According to HSE06 on r²SCAN geometries, an O atom (bonded to 2 Ga and 2 Zn; 2.94 Å from the defect) at interstitial H (charge +1; as a hydroxyl; nearest metals Zn at 2.5 Å, Zn at 2.5 Å, Ga at 2.7 Å, Zn at 2.9 Å and Zn at 3.3 Å) in amorphous Ga-Zn oxide (Ga:Zn = 1:5) (remark: such values missed their lab check; a learned potential made the glass; the sign means little, as η is near 1) has a ¹⁷O quadrupole coupling C_Q (eQV_zz/h) of 2.77 MHz.
At the LAK on r²SCAN geometries level, an O atom (bonded to 1 Ga and 3 Zn; 3.75 Å from the defect) at an O vacancy (charge 0; the missing O was bonded to 1 Ga and 2 Zn; nearest metals Ga at 1.5 Å, Zn at 1.5 Å, Zn at 2.1 Å, Ga at 3.2 Å and Zn at 3.4 Å) in amorphous Ga-Zn oxide (Ga:Zn = 1:2) (remark: such values missed their lab check; a learned potential made the glass) shows a ¹⁷O quadrupole coupling C_Q (eQV_zz/h) of 2.13 MHz.
At the r2SCAN meta-GGA level, an O atom (bonded to 2 In and 2 Zn; 3.10 Å from the defect) at an O vacancy holding one H (charge +1; as H on metal; the missing O was bonded to 2 In and 1 Zn; nearest metals Zn at 1.9 Å, In at 2.2 Å, In at 2.6 Å, Zn at 2.7 Å and In at 3.3 Å) in amorphous indium-zinc oxide (5:1 In:Zn) (remark: such values missed their lab check; a learned potential made the glass; includes a lasting rearrangement of the glass) shows a ¹⁷O quadrupole coupling C_Q (eQV_zz/h) of -3.58 MHz and a η_Q of 0.63.
At the r2SCAN meta-GGA level, an O atom (bonded to 1 In, 2 Ga and 1 Zn; 2.51 Å from the defect) at interstitial H (charge +1; as a hydroxyl; nearest metals Ga at 2.4 Å, Ga at 2.5 Å, Zn at 2.9 Å, In at 3.1 Å and Ga at 3.2 Å) in amorphous mixed oxide of indium, gallium and zinc in the atomic proportions 1:2:1 (remark: such values missed their lab check; a learned potential made the glass) shows a ¹⁷O quadrupole coupling C_Q (eQV_zz/h) of -2.21 MHz and a η_Q of 0.70.
At the HSE06 on r²SCAN geometries level, an O atom (bonded to 1 In and 4 Zn; 3.24 Å from the defect) at an O vacancy with one H 2.4 Å away (charge -1; as H on metal; the missing O was bonded to 1 In and 3 Zn; the metals nearest to the vacant site are In at 1.7 Å, Zn at 1.8 Å, Zn at 2.0 Å, Zn at 2.3 Å and In at 3.3 Å) in amorphous indium-zinc oxide (1:3 In:Zn) (remark: such values missed their lab check; a learned potential made the glass; it may ionize in a larger cell; metals trap two of the electrons, and in HSE06 such forms are almost never as stable as charge +1) shows a ¹⁷O quadrupole coupling C_Q (eQV_zz/h) of 2.51 MHz.
According to r2SCAN meta-GGA, an O atom (bonded to 2 In and 2 Zn at 1.97 to 2.31 Å) in amorphous mixed oxide of indium, gallium and zinc in the atomic proportions 5:1:6 (defect-free, quenched sample 5) (remark: such values missed their lab check; a learned potential made the glass) has a ¹⁷O quadrupole coupling C_Q (eQV_zz/h) of -2.50 MHz and a η_Q of 0.45.
At the LAK on r²SCAN geometries level, an O atom (bonded to 3 In and 1 Zn; 3.62 Å from the defect) at an O vacancy with one H 3.5 Å away (charge -1; as H on metal; the missing O was bonded to 1 In, 1 Ga and 1 Zn; the metals nearest to the vacant site are Zn at 1.7 Å, In at 1.9 Å, In at 2.4 Å, Zn at 3.3 Å and In at 3.4 Å) in amorphous mixed oxide of indium, gallium and zinc in the atomic proportions 2:1:2 (remark: such values missed their lab check; a learned potential made the glass; it may ionize in a larger cell; metals trap two of the electrons, and in HSE06 such forms are almost never as stable as charge +1; the sign means little, as η is near 1) shows a ¹⁷O quadrupole coupling C_Q (eQV_zz/h) of -1.93 MHz.
At the r2SCAN meta-GGA level, an O atom (bonded to 2 Ga at 1.79 to 1.81 Å) in amorphous gallium-zinc oxide (5:1 Ga:Zn) (defect-free, quenched sample 3) (remark: such values missed their lab check; a learned potential made the glass) shows a ¹⁷O quadrupole coupling C_Q (eQV_zz/h) of -5.54 MHz and a η_Q of 0.71.
At the r2SCAN meta-GGA level, an O atom (bonded to 1 In and 2 Ga; to 1 In and 3 Ga without the defect; 3.50 Å from the defect) at interstitial H (charge -1; as a hydroxyl; nearest metals Ga at 2.4 Å, Ga at 2.6 Å, Ga at 2.7 Å, Ga at 2.7 Å and Ga at 2.8 Å) in amorphous indium-gallium oxide (1:5 In:Ga) (remark: such values missed their lab check; a learned potential made the glass; metals trap two of the electrons, and in HSE06 such forms are almost never as stable as charge +1) shows a ¹⁷O quadrupole coupling C_Q (eQV_zz/h) of 5.77 MHz and a η_Q of 0.44.
According to LAK on r²SCAN geometries, an O atom (bonded to 2 In and 1 Ga; 3.19 Å from the defect) at interstitial H (charge +1; as a hydroxyl; nearest metals In at 2.8 Å, Zn at 2.8 Å, In at 2.9 Å, Ga at 3.4 Å and In at 3.7 Å) in amorphous mixed oxide of indium, gallium and zinc in the atomic proportions 10:1:1 (remark: such values missed their lab check; a learned potential made the glass; includes a lasting rearrangement of the glass) has a ¹⁷O quadrupole coupling C_Q (eQV_zz/h) of 4.35 MHz.
At the HSE06 on r²SCAN geometries level, an O atom (bonded to 2 In and 2 Ga; 3.28 Å from the defect) at interstitial H (charge -1; as a hydroxyl; nearest metals Ga at 2.3 Å, Ga at 2.6 Å, In at 2.6 Å, In at 2.9 Å and Ga at 3.1 Å) in amorphous indium-gallium oxide (1:1 In:Ga) (remark: such values missed their lab check; a learned potential made the glass; metals trap two of the electrons, and in HSE06 such forms are almost never as stable as charge +1; includes a lasting rearrangement of the glass) shows a ¹⁷O quadrupole coupling C_Q (eQV_zz/h) of -3.31 MHz.
According to LAK on r²SCAN geometries, an O atom (bonded to 1 In and 2 Ga; 3.47 Å from the defect) at interstitial H (charge -1; as a hydroxyl; nearest metals In at 2.5 Å, Zn at 2.7 Å, Zn at 2.7 Å, In at 3.6 Å and Ga at 3.6 Å) in amorphous InGaZnO4 of low density (4.75 g/cm³) (remark: such values missed their lab check; a learned potential made the glass; metals trap two of the electrons, and in HSE06 such forms are almost never as stable as charge +1) has a ¹⁷O quadrupole coupling C_Q (eQV_zz/h) of 5.39 MHz.